compound; symmetry; theory; remark; net moment [μB/atom]
ZrCoRuAl; #131; r2SCAN meta-GGA; -; 0.0
Cs₃BiBr₆; #87; r²SCAN+rVV10; -; 0.0
CuTe₂Br; #14; r²SCAN+D4; -; 0.0
ZrMoZn; #74; r2SCAN meta-GGA; -; 0.0
TiTa3B2N2; Pmmn; r2SCAN meta-GGA; -; 0.0
ThCo2P2; P4/nmm; r2SCAN meta-GGA; the magnetic order is undecided; 0.0
V₂O₅; #216; r²SCAN+U; -; 0.0
PaUO₅; #51; r2SCAN meta-GGA; -; 0.0